compound; functional; bulk modulus K [GPa]; observed
2H-elemental silicon; DFT-PBEsol; 94; Si (diamond, Fd-3m): bulk modulus 99 GPa